DFT results

crystal	case	theory	remark	binding energy (positive if bound) relative to 2 separate atoms of interstitial H 6.9 Å into the amorphous HfO2 (Fermi level at the VBM of Si) [eV]	binding energy (positive if bound) relative to 2 separate atoms of interstitial H 6.9 Å into the amorphous HfO2 (Fermi level at mid-gap of Si) [eV]	binding energy (positive if bound) relative to 2 separate atoms of interstitial H 6.9 Å into the amorphous HfO2 (Fermi level at the CBM of Si) [eV]
an O vacancy with added 2 H near the interface of HfO2 on Si(001)	1.1 Å into the amorphous HfO2 from interface 1, the upper (001) face of Si against HfO2	r²SCAN	one site in one model; not checked against measurements	0.57	0.57	0.78